DFT results

formula  space group  system  theory  result  experiment
TiZn2O4  Fd-3m, cubic  -  r²SCAN+rVV10  calculated band gap 3.82 eV  optical gap = 3.44 eV (cubic inverse spinel, direct Tauc plot, phase assigned within multiphase powder, diffuse reflectance Tauc plot)
33R-SiC  R3m, rhombohedral  (11-20) biaxial strain, ε = -1%  HSE06  calculated smallest direct gap 4.119 eV  unstrained SiC (cubic, F-43m): smallest direct gap = 6.0 eV (300 K)
ZnHgMg4Te6  P3m1, trigonal  -  B3LYP  calculated smallest direct gap 1.673 eV; shear modulus (Hill average) 15.34 GPa; Young's modulus (Hill average) 40.16 GPa; elastic constant C11 56.64 GPa; elastic constant C12 26.77 GPa; elastic constant C13 20.85 GPa  -
AuCs2As  Cmcm, orthorhombic  (001) biaxial strain, ε = -1.5%  r2SCAN  calculated smallest direct gap 1.268 eV  -